| Formula | Symmetry | System | Method | Result |
|---|---|---|---|---|
| InGaZnO4 | P2/m | N on O's site next to N on O's site, Ga and Zn ordered in rows, charge +3, spin 1/2, on the O site with 2 Ga and 2 Zn at a mean 1.99 Å and the O site with 1 Ga and 3 In at a mean 2.15 Å, about Cs symmetry, nucleus: Zn with 3 O at 1.92 to 1.94 Å, 3.22 Å from the atom with the most spin, mean of 2 alike | HSE | quadrupole coupling eQVzz/h of ⁶⁷Zn 47.4 MHz; field-gradient asymmetry η 0.24; net spin on the atom (in its Voronoi cell) 0.016 electrons; net s spin on the atom (in its PAW sphere) 0.001 electrons; net p spin on the atom (in its PAW sphere) 0.005 electrons; net d spin on the atom (in its PAW sphere) 0.004 electrons |
| wurtzite ZnO | - | oxygen–zinc divacancy (Va_O–Va_Zn), charge +1, spin 1/2, about C1 symmetry, nucleus: Zn with 4 O at 1.93 to 2.00 Å, 2.0 Å from the atom with the most spin, the higher in isotropic coupling's size of 2 such | DD-PBE0 on HSE06 geometries | quadrupole coupling eQVzz/h of ⁶⁷Zn 15.0 MHz; net spin on the atom (in its Voronoi cell) 0.010 electrons |